DFT results

1. Mn2Zn6Al (Fmmm): r2SCAN meta-GGA Drude plasma frequency 4.70 eV, root-mean-square Fermi velocity 5.34 ×10⁵ m/s, figure of merit ρ_0λ 13.2 ×10⁻¹⁶ Ω m², lowest free-carrier plasma energy 4.48 eV, plasma frequency along the direction where it is highest 4.98 eV, figure of merit ρλ along the optimal transport axis 11.3 ×10⁻¹⁶ Ω m²
2. Pd7SbAs2 (No. 139): r2SCAN meta-GGA average Bader charge of Pd -0.11 e, average Bader charge of Sb 0.54 e, average Bader charge of As 0.13 e